(101) surface of α-cristobalite SiO<sub>2</sub> with a single-silanol density of 4.9 nm⁻², C atom (in C7H10HfN; bonded to 2 H, N and Hf) of the adsorbed product of the step O-Hf(C5H5)(NMe2)2* → O-Hf(C5H5)(NMeCH2)* + HNMe2 (earlier: HfCp(NMe2)3 binds at O-H and loses NMe2 as HNMe2), coverage 0.61 per nm²; HSE06 ΔSCF on r²SCAN+rVV10 geometries (remark: not checked against measurements; the product may have lower forms); ΔBE(C 1s) vs. C bonded to 3 H and 1 N in HfCp(NMe2)3(g): -1.94 eV